[r2SCAN] A15 Ti3Pt, Y-on-Pt substitution, 25% Y doping (remark: doubtful: the average over energy may be far from the value at the Fermi level itself, and can even change the other way): N(E) within ~0.4 eV of EF = 1.157 states/eV per atom
[LDA] trigonal HfVS4 (P-3m1), neutral antisite Hf on the vanadium sublattice, simulation box of 36 atoms (remark: doubtful: the cells may differ in a second way, such as a distortion that only some of them made, so their differences needn't come from the stated change): N(E) within ~0.4 eV of EF = 0.395 states/eV per atom, total spin moment per cell = 5.017 μB, highest spin moment of any atom = 1.169 μB
[HSE06] monoclinic ZnCdGePbAs4 (C2): N(E) within ~0.4 eV of EF = 0.090 states/eV per atom
[r2SCAN] orthorhombic CaW2B6 (Immm), neutral B vacancy (3-fold site), simulation box of 27 atoms: N(E) within ~0.4 eV of EF = 0.298 states/eV per atom
[rVV10] monoclinic Nb3WS8 (Cm), Ta-on-Nb substitution (site 2 of 3), substitution level 1/9: N(E) within ~0.4 eV of EF = 0.561 states/eV per atom
[HSE06] tetragonal Au2In2SnSb (P-4m2), Bi-on-Sb substitution, substitution level 1/4: N(E) within ~0.4 eV of EF = 0.356 states/eV per atom
[vdW-DF2] hexagonal LaRh2Zn3 (P6/mmm): N(E) within ~0.4 eV of EF = 0.500 states/eV per atom
[mBEEF] tetragonal Ba2Au4Zn3Ga (P-4m2): N(E) within ~0.4 eV of EF = 0.436 states/eV per atom
[LDA] alpha-MoB2 (P6/mmm), Lu-on-Mo substitution, 25% Lu doping: N(E) within ~0.4 eV of EF = 0.384 states/eV per atom
[r2SCAN+D3(BJ)] orthorhombic ZrMo2VS8 (Pmm2), Te-on-S substitution (next to 2 Mo and 1 V), substitution level 1/16: N(E) within ~0.4 eV of EF = 0.509 states/eV per atom
[PBEsol] trigonal Y2Pd6P3 (P31m), neutral antisite P on the Pd sublattice (10-fold site), simulation box of 33 atoms: N(E) within ~0.4 eV of EF = 0.416 states/eV per atom
[vdW-DF2] rhombohedral Pd2Te3 (R-3m): N(E) within ~0.4 eV of EF = 0.558 states/eV per atom
[LDA] Y6In2CO (Fm-3m): N(E) within ~0.4 eV of EF = 0.401 states/eV per atom
[rev-vdW-DF2] monoclinic Mg5Rh6Sn (C2/m), neutral Rh vacancy (next to 6 Mg and 2 Sn), simulation box of 36 atoms: N(E) within ~0.4 eV of EF = 0.489 states/eV per atom
[optB88-vdW] trigonal NbMoS2Se2 (P3m1): N(E) within ~0.4 eV of EF = 0.401 states/eV per atom
[HSE06] rhombohedral Y3Fe8Ni (R-3m), neutral Fe vacancy (7-fold site), simulation box of 36 atoms: N(E) within ~0.4 eV of EF = 0.451 states/eV per atom, spin polarization ratio near the Fermi energy = -34.47 %, total spin moment per cell = 55.27 μB, highest spin moment of any atom = 2.950 μB